DFT results

1. amorphous form of InGaZnO4, In atom (with a share of the trapped electrons; neighbours O at 2.13, 2.15, 2.24, 2.31 and 2.52 Å; nearest metal In at 2.87 Å; 5.05 Å from the defect) at interstitial H (charge -1; as a hydroxyl; nearest metals Ga at 2.4 Å, Ga at 2.4 Å, Zn at 2.6 Å, Zn at 3.1 Å and Zn at 3.1 Å): r²SCAN ΔSCF (remark: not checked against measurements; a learned potential made the glass; metals trap two of the electrons, and in HSE06 such forms are almost never as stable as charge +1; includes a lasting rearrangement of the glass; without the cell's charged background, about 0.2 eV higher per unit of positive charge) core-level In 3d binding-energy shift (relative to its element's mean in the defect-free film) -0.18 eV